First-principles data

compound; system; method; remark; result
Cd-doped AlP (F-43m, 7.6×10²⁰ cm⁻³, 3.12% of Al sites substituted); periodically repeated neutral dopants, lattice constants fixed at the undoped r2SCAN values, no SOC; TASK on r2SCAN geometries; the same calculation in HSE06 missed its lab check; "computed change in the band gap (undoped host with as many holes in jellium) 0.030 eV; optical effective mass (undoped host with as many holes in jellium) 0.633 m_e; unscreened plasma energy (undoped host with as many holes in jellium) 1.29 eV"
GaAlAs₂ (space group P-4m2) in which Si replaces 6.25% of the Ga atoms (6.8×10²⁰ cm⁻³); atomically ordered alloy, neutral dopants on a regular lattice, r2SCAN cell of the dopant-free crystal, SOC off; HSE06 on r2SCAN geometries; this method missed its lab check; computed change in the band gap (undoped host with as many electrons in jellium) -0.018 eV
Si₃Ge (space group P-4m2) in which Bi replaces 1.04% of the Si atoms (3.8×10²⁰ cm⁻³); ordered alloy, periodic neutral dopants, 2Si+2Ge neighbor site, undoped r2SCAN lattice parameters, site sym. mm2, w/o SOC; LAK on r2SCAN geometries; "the same calculation in HSE06 missed its lab check; another form is close in energy, and other methods may prefer it"; computed change in the band gap (undoped host with as many electrons in jellium) 0.003 eV
Sb-doped 2H-MoSe₂ (P63/mmc, 6.25% of Se sites substituted, 2.0×10²¹ cm⁻³); ordered uncharged dopants in a bulk layered crystal, r2SCAN+rVV10-optimized lattice of the undoped material, spin-orbit effects ignored; TASK on r2SCAN+rVV10 geometries; the same calculation in HSE06 missed its lab check; computed change in the band gap (undoped host with as many holes in jellium) 0.012 eV
Se-substituted cubic BN (F-43m) ([Se] = 2.7×10²¹ cm⁻³, 3.12% of N sites); periodically repeated neutral dopants, lattice constants fixed at the undoped r2SCAN values, no SOC; LAK on r2SCAN geometries; the same calculation in HSE06 missed its lab check; "computed change in the band gap (undoped host with as many electrons in jellium) -0.047 eV; optical effective mass (undoped host with as many electrons in jellium) 0.448 m_e; unscreened plasma energy (undoped host with as many electrons in jellium) 2.86 eV"
SiGe (F-43m) with Mg on 3.12% of the Si sites (7.3×10²⁰ cm⁻³); ordered alloy, periodic array of neutral dopants, at the undoped r2SCAN lattice, no spin-orbit coupling; r²SCAN; the same calculation in HSE06 missed its lab check; "computed change in the band gap (undoped host with as many holes in jellium) 0.032 eV; optical effective mass (undoped host with as many holes in jellium) 0.349 m_e; unscreened plasma energy (undoped host with as many holes in jellium) 2.41 eV"
Zn-doped SiGe (F-43m, 6.25% of Ge sites substituted, 1.5×10²¹ cm⁻³); atomically ordered alloy, neutral dopants on a regular lattice, r2SCAN cell of the dopant-free crystal, SOC off; LAK on r2SCAN geometries; the same calculation in HSE06 missed its lab check; "computed change in the band gap (undoped host with as many holes in jellium) 0.059 eV; optical effective mass (undoped host with as many holes in jellium) 0.410 m_e; unscreened plasma energy (undoped host with as many holes in jellium) 3.14 eV"
InAlP2 (P-4m2) with Cd on 6.25% of the Al sites (6.8×10²⁰ cm⁻³); ordered alloy, periodic array of neutral dopants, at the undoped r2SCAN lattice, no spin-orbit coupling; LAK on r2SCAN geometries; the same calculation in HSE06 missed its lab check; "computed change in the band gap (undoped host with as many holes in jellium) 0.024 eV; optical effective mass (undoped host with as many holes in jellium) 0.705 m_e; unscreened plasma energy (undoped host with as many holes in jellium) 1.15 eV"